Computed values

Formula, System, Method, Remark, Segregation energy from the film's middle (negative if favorable) [eV per Mg]
a free-standing (-111) film of 6 cation layers cut from monoclinic (P21/c) HfO2, "bare, doped with 1 Mg for Hf and 1 O vacancy per 44 Å² cell, dopants in the second cation layer", one-shot HSE06 on r2SCAN+rVV10 orbitals and geometries, the same calculation in r2SCAN+rVV10 missed its lab check, -0.269